Simulation summary

[HSE06 on r2SCAN geometries] amorphous mixed oxide of indium, gallium and zinc in the atomic proportions 3:1:1, metal with a share of the trapped electrons at interstitial H (charge -1; with two electrons trapped on metals) (remark: such values missed their lab check, which had only other elements; a learned potential made the glass; most sites may ionize in a larger cell; most sites include a lasting rearrangement of the glass; most sites are probably less stable than at charge +1): ¹¹⁵In NMR quadrupolar coupling magnitude abs(C_Q), averaged over 17 In sites = 294 MHz, ¹¹⁵In quadrupole coupling e²qQ/h (C_Q), smallest magnitude among 17 sites occupied by In = 140 MHz, ¹¹⁵In C_Q magnitude (max. of 17 In sites) = 476 MHz, 1σ width of the distribution of indium-115 quadrupolar coupling (C_Q) magnitudes over 17 In sites = 107 MHz, mean abs(C_Q) of ¹¹⁵In bonded to 3 O (4 sites) = 366 MHz, mean abs(C_Q) of ¹¹⁵In bonded to 4 O (8 sites) = 322 MHz
[HSE06 on r2SCAN geometries] amorphous InGaZnO4 (cooled at 270 K/ps), metal with a share of the trapped electrons at an O vacancy holding one H (charge -1; with two electrons trapped on metals) (remark: such values missed their lab check, which had only other elements; a learned potential made the glass; most sites may ionize in a larger cell; some sites aren't minima in HSE06; most sites include a lasting rearrangement of the glass; most sites are probably less stable than at charge +1): ¹¹⁵In NMR quadrupolar coupling magnitude abs(C_Q), averaged over 25 In sites = 332 MHz, ¹¹⁵In quadrupole coupling e²qQ/h (C_Q), smallest magnitude among 25 sites occupied by In = 106 MHz, ¹¹⁵In C_Q magnitude (max. of 25 In sites) = 585 MHz, 1σ width of the distribution of indium-115 quadrupolar coupling (C_Q) magnitudes over 25 In sites = 119 MHz, mean abs(C_Q) of ¹¹⁵In bonded to 3 O (9 sites) = 365 MHz, mean abs(C_Q) of ¹¹⁵In bonded to 4 O (8 sites) = 285 MHz
[LAK on r2SCAN geometries] amorphous mixed oxide of indium, gallium and zinc in the atomic proportions 1:1:2, metal with a share of the trapped electrons at an O vacancy holding one H (charge -1; with two electrons trapped on metals) (remark: such values missed their lab check, which had only other elements; a learned potential made the glass; most sites may ionize in a larger cell; most sites include a lasting rearrangement of the glass; most sites are probably less stable than at charge +1): ¹¹⁵In NMR quadrupolar coupling magnitude abs(C_Q), averaged over 14 In sites = 292 MHz, ¹¹⁵In quadrupole coupling e²qQ/h (C_Q), smallest magnitude among 14 sites occupied by In = 142 MHz, ¹¹⁵In C_Q magnitude (max. of 14 In sites) = 472 MHz, 1σ width of the distribution of indium-115 quadrupolar coupling (C_Q) magnitudes over 14 In sites = 105 MHz, mean abs(C_Q) of ¹¹⁵In bonded to 3 O (3 sites) = 355 MHz, mean abs(C_Q) of ¹¹⁵In bonded to 4 O (9 sites) = 304 MHz
[HSE06 on r2SCAN geometries] amorphous mixed oxide of indium, gallium and zinc in the atomic proportions 3:2:1, nearest metal to an H on metal at interstitial H (charge -1) (remark: such values missed their lab check, which had only other elements; a learned potential made the glass; some sites aren't minima in HSE06; most sites probably have a lower form): ¹¹⁵In NMR quadrupolar coupling magnitude abs(C_Q), averaged over 4 In sites = 291 MHz, ¹¹⁵In quadrupole coupling e²qQ/h (C_Q), smallest magnitude among 4 sites occupied by In = 181 MHz, ¹¹⁵In C_Q magnitude (max. of 4 In sites) = 496 MHz, 1σ width of the distribution of indium-115 quadrupolar coupling (C_Q) magnitudes over 4 In sites = 142 MHz
[LAK on r2SCAN geometries] amorphous oxide of In and Zn in the atomic ratio 1:3, metal with a share of the trapped electrons at an O vacancy (charge 0) (remark: such values missed their lab check, which had only other elements; a learned potential made the glass; most sites may ionize in a larger cell; some sites include a lasting rearrangement of the glass): ¹¹⁵In NMR quadrupolar coupling magnitude abs(C_Q), averaged over 14 In sites = 205 MHz, ¹¹⁵In quadrupole coupling e²qQ/h (C_Q), smallest magnitude among 14 sites occupied by In = 117 MHz, ¹¹⁵In C_Q magnitude (max. of 14 In sites) = 297 MHz, 1σ width of the distribution of indium-115 quadrupolar coupling (C_Q) magnitudes over 14 In sites = 57 MHz, mean abs(C_Q) of ¹¹⁵In bonded to 4 O (10 sites) = 200 MHz, mean abs(C_Q) of ¹¹⁵In bonded to 5 O (3 sites) = 195 MHz
[DFT-r2SCAN] amorphous mixed oxide of indium, gallium and zinc in the atomic proportions 5:1:3, metal with a share of the trapped electrons at an O vacancy (charge 0) (remark: such values missed their lab check, which had only other elements; a learned potential made the glass; some sites may ionize in a larger cell; some sites aren't minima in HSE06): ¹¹⁵In NMR quadrupolar coupling magnitude abs(C_Q), averaged over 16 In sites = 211 MHz, ¹¹⁵In quadrupole coupling e²qQ/h (C_Q), smallest magnitude among 16 sites occupied by In = 88 MHz, ¹¹⁵In C_Q magnitude (max. of 16 In sites) = 373 MHz, 1σ width of the distribution of indium-115 quadrupolar coupling (C_Q) magnitudes over 16 In sites = 80 MHz, mean abs(C_Q) of ¹¹⁵In bonded to 3 O (4 sites) = 263 MHz, mean abs(C_Q) of ¹¹⁵In bonded to 4 O (6 sites) = 213 MHz
[DFT-r2SCAN] amorphous mixed oxide of indium, gallium and zinc in the atomic proportions 2:1:3, metal with a share of the trapped electrons at interstitial H (charge -1; with two electrons trapped on metals) (remark: such values missed their lab check, which had only other elements; a learned potential made the glass; some sites may ionize in a larger cell; most sites include a lasting rearrangement of the glass; most sites are probably less stable than at charge +1): ¹¹⁵In NMR quadrupolar coupling magnitude abs(C_Q), averaged over 6 In sites = 279 MHz, ¹¹⁵In quadrupole coupling e²qQ/h (C_Q), smallest magnitude among 6 sites occupied by In = 160 MHz, ¹¹⁵In C_Q magnitude (max. of 6 In sites) = 379 MHz, 1σ width of the distribution of indium-115 quadrupolar coupling (C_Q) magnitudes over 6 In sites = 79 MHz
[HSE06 on r2SCAN geometries] amorphous oxide of In and Ga in the atomic ratio 3:1, nearest metal to an H on metal at interstitial H (charge -1) (remark: such values missed their lab check, which had only other elements; a learned potential made the glass; some sites aren't minima in HSE06; some sites include a lasting rearrangement of the glass; most sites probably have a lower form): ¹¹⁵In NMR quadrupolar coupling magnitude abs(C_Q), averaged over 13 In sites = 243 MHz, ¹¹⁵In quadrupole coupling e²qQ/h (C_Q), smallest magnitude among 13 sites occupied by In = 92 MHz, ¹¹⁵In C_Q magnitude (max. of 13 In sites) = 560 MHz, 1σ width of the distribution of indium-115 quadrupolar coupling (C_Q) magnitudes over 13 In sites = 118 MHz, size of the quadrupole coupling C_Q of ¹¹⁵In (mean over the 4 sites where it's bonded to 4 O and 1 H) = 344 MHz, size of the quadrupole coupling C_Q of ¹¹⁵In (mean over the 8 sites where it's bonded to 5 O and 1 H) = 195 MHz
[DFT-r2SCAN] amorphous mixed oxide of indium, gallium and zinc in the atomic proportions 2:1:2, nearest metal to an H on metal at interstitial H (charge -1) (remark: such values missed their lab check, which had only other elements; a learned potential made the glass; some sites aren't minima in HSE06; some sites include a lasting rearrangement of the glass; most sites probably have a lower form): ¹¹⁵In NMR quadrupolar coupling magnitude abs(C_Q), averaged over 4 In sites = 198 MHz, ¹¹⁵In quadrupole coupling e²qQ/h (C_Q), smallest magnitude among 4 sites occupied by In = 119 MHz, ¹¹⁵In C_Q magnitude (max. of 4 In sites) = 335 MHz, 1σ width of the distribution of indium-115 quadrupolar coupling (C_Q) magnitudes over 4 In sites = 95 MHz
[DFT-r2SCAN] amorphous mixed oxide of indium, gallium and zinc in the atomic proportions 1:3:2, nearest metal to an H on metal at interstitial H (charge -1) (remark: such values missed their lab check, which had only other elements; a learned potential made the glass; some sites include a lasting rearrangement of the glass; most sites probably have a lower form): ¹¹⁵In NMR quadrupolar coupling magnitude abs(C_Q), averaged over 4 In sites = 257 MHz, ¹¹⁵In quadrupole coupling e²qQ/h (C_Q), smallest magnitude among 4 sites occupied by In = 79 MHz, ¹¹⁵In C_Q magnitude (max. of 4 In sites) = 380 MHz, 1σ width of the distribution of indium-115 quadrupolar coupling (C_Q) magnitudes over 4 In sites = 130 MHz
[DFT-r2SCAN] amorphous mixed oxide of indium, gallium and zinc in the atomic proportions 4:1:1, nearest metal to an H on metal at an O vacancy holding one H (charge +1) (remark: such values missed their lab check, which had only other elements; a learned potential made the glass; some sites include a lasting rearrangement of the glass): ¹¹⁵In NMR quadrupolar coupling magnitude abs(C_Q), averaged over 8 In sites = 238 MHz, ¹¹⁵In quadrupole coupling e²qQ/h (C_Q), smallest magnitude among 8 sites occupied by In = 66 MHz, ¹¹⁵In C_Q magnitude (max. of 8 In sites) = 388 MHz, 1σ width of the distribution of indium-115 quadrupolar coupling (C_Q) magnitudes over 8 In sites = 109 MHz, size of the quadrupole coupling C_Q of ¹¹⁵In (mean over the 5 sites where it's bonded to 4 O and 1 H) = 288 MHz, size of the quadrupole coupling C_Q of ¹¹⁵In (mean over the 3 sites where it's bonded to 5 O and 1 H) = 155 MHz
[LAK on r2SCAN geometries] amorphous mixed oxide of indium, gallium and zinc in the atomic proportions 10:1:1, metal with a share of the trapped electrons at an O vacancy holding one H (charge -1; with two electrons trapped on metals) (remark: such values missed their lab check, which had only other elements; a learned potential made the glass; most sites may ionize in a larger cell; some sites include a lasting rearrangement of the glass; most sites are probably less stable than at charge +1): ¹¹⁵In NMR quadrupolar coupling magnitude abs(C_Q), averaged over 11 In sites = 246 MHz, ¹¹⁵In quadrupole coupling e²qQ/h (C_Q), smallest magnitude among 11 sites occupied by In = 95 MHz, ¹¹⁵In C_Q magnitude (max. of 11 In sites) = 473 MHz, 1σ width of the distribution of indium-115 quadrupolar coupling (C_Q) magnitudes over 11 In sites = 106 MHz, mean abs(C_Q) of ¹¹⁵In bonded to 3 O (3 sites) = 147 MHz, mean abs(C_Q) of ¹¹⁵In bonded to 4 O (6 sites) = 266 MHz
[DFT-r2SCAN] non-crystalline In₂O₃, metal with a share of the trapped electrons at interstitial H (charge -1; with two electrons trapped on metals) (remark: such values missed their lab check, which had only other elements; a learned potential made the glass; most sites may ionize in a larger cell; some sites aren't minima in HSE06; most sites include a lasting rearrangement of the glass; most sites are probably less stable than at charge +1): mean abs(C_Q) of ¹¹⁵In bonded to 5 O (5 sites) = 166 MHz
[DFT-r2SCAN] amorphous oxide of In and Zn in the atomic ratio 1:1, nearest metal to an H on metal at an O vacancy holding two H (charge 0) (remark: such values missed their lab check, which had only other elements; a learned potential made the glass; most sites include a lasting rearrangement of the glass): ¹¹⁵In NMR quadrupolar coupling magnitude abs(C_Q), averaged over 5 In sites = 265 MHz, ¹¹⁵In quadrupole coupling e²qQ/h (C_Q), smallest magnitude among 5 sites occupied by In = 102 MHz, ¹¹⁵In C_Q magnitude (max. of 5 In sites) = 396 MHz, 1σ width of the distribution of indium-115 quadrupolar coupling (C_Q) magnitudes over 5 In sites = 109 MHz
[HSE06 on r2SCAN geometries] amorphous In-Ga-Zn oxide (In:Ga:Zn = 3:1:2), nearest metal to an H on metal at interstitial H (charge -1) (remark: such values missed their lab check, which had only other elements; a learned potential made the glass; some sites include a lasting rearrangement of the glass; most sites probably have a lower form): ¹¹⁵In NMR quadrupolar coupling magnitude abs(C_Q), averaged over 8 In sites = 373 MHz, ¹¹⁵In quadrupole coupling e²qQ/h (C_Q), smallest magnitude among 8 sites occupied by In = 211 MHz, ¹¹⁵In C_Q magnitude (max. of 8 In sites) = 606 MHz, 1σ width of the distribution of indium-115 quadrupolar coupling (C_Q) magnitudes over 8 In sites = 137 MHz, size of the quadrupole coupling C_Q of ¹¹⁵In (mean over the 3 sites where it's bonded to 4 O and 1 H) = 363 MHz, size of the quadrupole coupling C_Q of ¹¹⁵In (mean over the 5 sites where it's bonded to 5 O and 1 H) = 379 MHz
[DFT-r2SCAN] amorphous In-Zn oxide (In:Zn = 1:2), metal with a share of the trapped electrons at an O vacancy (charge 0) (remark: such values missed their lab check, which had only other elements; a learned potential made the glass; some sites may ionize in a larger cell; some sites aren't minima in HSE06; some sites include a lasting rearrangement of the glass): mean abs(C_Q) of ¹¹⁵In bonded to 5 O (3 sites) = 143 MHz